Simulation summary

According to r2SCAN, EuNbF6 [R-3m] has a crystallographic density Dx of 3.57 g/cm^3, a decomposition energy ΔEd (compound minus competing phases) of 71 meV/atom and a cohesive energy of the solid of 5.31 eV atom⁻¹. At the r2SCAN level, Ba2CuAs [R-3m] shows a crystallographic density Dx of 4.49 g/cm^3 and a cohesive energy of the solid of 3.34 eV atom⁻¹. According to an optimally tuned hybrid (PBE-based, with a spin-orbit correction), beta-gallium oxide [C2/m] has a calculated difference between the minimum direct gap and the fundamental gap with the optimally tuned hybrid functional of 0.00 eV. According to r²SCAN+rVV10, BaSrZnCl6 [P21] has a cell volume per atom of 26.2 Å3/atom. At the learned potential, on a structure that it relaxed and DFT didn't level, the (001) surface of epsilon-tricopper antimonide shows a MLIP adsorption energy E_ads of C at the MLIP-relaxed geometry of 3.98 eV, a CO adsorption energy from relaxation with a machine-learned potential of -0.42 eV and a MLP-predicted Ead of C minus that of CO on the MLP-relaxed structure of 4.40 eV. At the r²SCAN+rVV10 level, Th3O4Se2 [I4/mmm] shows an E_f of -3.59 eV atom⁻¹. At the Quantum ESPRESSO (PBE) level, a 4H-BP layer (d = 20 µm, doping N = 2·10¹⁵ cm⁻³) shows a breakdown voltage (BV) of 1240 V, an E_max at breakdown of 0.992 MV/cm and a field for an electron ionization rate of 10⁴ cm⁻¹ of 1.26 MV/cm. According to r2SCAN, ThHfSi [I4/mmm] has an E_f of -0.57 eV atom⁻¹. According to VASP (PBE+U), the Zn center in Al5Ga31N36 has an activation energy for hole capture of 0.0528 eV and an optical emission energy Eem of 2.57 eV. At the r²SCAN+rVV10 level, the (11-20) surface of CuScS2 [P3m1] shows a specific surface energy of 0.90 J m-2. According to r²SCAN+rVV10, LaAuC [C2/m] has a cell volume per atom of 20.4 Å3/atom. According to our DFT code (r²SCAN), As-doped WSe2 (10^18 cm⁻³) grown at 1000 °C with an anion share of 0.1 (remark: an upper limit) has a log10 of the compensating charge density in cm⁻³ of 12. According to r2SCAN, CeCuPb [P63mc] has a magnetization M of 0.00 Bohr magnetons per atom. According to PBE, RbNi2P2 [I4/mmm] has a magnetization M of 0.00 Bohr magnetons per atom. At the r2SCAN level, a neutral vacant N site (Va_N) in theta-tantalum nitride [P-6m2] (nitrogen-rich environment) shows a formation energy of 5.26 eV. According to HSE06 level and multiphonon plus radiative capture, with detailed balance, Sr–O in Al5Ga31N36 has a DLTS peak position of 303 K.